DFT results

Task: estimate the r²SCAN+rVV10 result for Ba5CaIn2O2 (space group I4/mmm).
Answer: total magnetic moment per atom 0.00 μB per atom

Q: What does DFT (PBE) give for MnNa2O3 (space group #12)?
A: The total magnetic moment per atom is 0.00 μB per atom.

Task: estimate the r²SCAN+rVV10 result for PaOF3 (space group Cmcm).
Answer: total magnetic moment per atom 0.00 μB per atom

Task: estimate the r2SCAN meta-GGA result for AlCa2Ir3 (space group #166).
Answer: total magnetic moment per atom 0.00 μB per atom

Task: estimate the r²SCAN+U result for kalsilite-type FeKO4Si.
Answer: total magnetic moment per atom 0.00 μB per atom

Q: What does DFT (PBE) give for GdZn3 (space group #62)?
A: The total magnetic moment per atom is 1.82 μB per atom.

Task: estimate the r2SCAN meta-GGA result for LuMg3 (space group #225).
Answer: total magnetic moment per atom 0.00 μB per atom

Q: What does r²SCAN+rVV10 give for GaSbO3 (space group R-3)?
A: The total magnetic moment per atom is 0.00 μB per atom.

Task: estimate the r2SCAN meta-GGA result for GdTa2BeB5 (space group P63/mmc) (remark: the magnetic order is undecided).
Answer: total magnetic moment per atom 0.00 μB per atom

Q: What does r2SCAN meta-GGA give for Lu5YO9 (space group Cm)?
A: The total magnetic moment per atom is 0.00 μB per atom.

Task: estimate the r²SCAN+rVV10 result for KLiWO4 (space group P63).
Answer: total magnetic moment per atom 0.00 μB per atom

Q: What does DFT (PBE) give for BeH4Na2 (space group #70)?
A: The total magnetic moment per atom is 0.00 μB per atom.

Q: What does DFT (PBE) give for Ag2La3Mg4 (space group #174)?
A: The total magnetic moment per atom is 0.00 μB per atom.

Task: estimate the r2SCAN meta-GGA result for MnOs3 (space group #51).
Answer: total magnetic moment per atom 0.00 μB per atom

Task: estimate the r²SCAN+rVV10 result for RuOCl2F (space group C2/m).
Answer: total magnetic moment per atom 0.00 μB per atom

Task: estimate the r2SCAN meta-GGA result for BaZnSb2 (space group Imm2).
Answer: total magnetic moment per atom 0.00 μB per atom

Q: What does r2SCAN meta-GGA give for Co3Sn4Ta4 (space group #215)?
A: The total magnetic moment per atom is 0.00 μB per atom.

Q: What does r2SCAN meta-GGA give for KNaO4S (space group #9)?
A: The total magnetic moment per atom is 0.00 μB per atom.

Task: estimate the r2SCAN meta-GGA result for CaH4Li2 (space group #8).
Answer: total magnetic moment per atom 0.00 μB per atom

Q: What does DFT (PBE) give for Ca3In (space group Fm-3m)?
A: The total magnetic moment per atom is 0.00 μB per atom.

Task: estimate the DFT (PBEsol) result for titanium monohydride (space group #111).
Answer: total magnetic moment per atom 0.00 μB per atom

Q: What does r²SCAN+rVV10 give for NaLaS2 (space group R-3m)?
A: The total magnetic moment per atom is 0.00 μB per atom.

Q: What does HSE06 hybrid DFT give for AlBe2CuSe4 (space group #36)?
A: The total magnetic moment per atom is 0.00 μB per atom.

Task: estimate the HSE06 hybrid DFT result for Ca3O7Ti2 (space group #139).
Answer: total magnetic moment per atom 0.00 μB per atom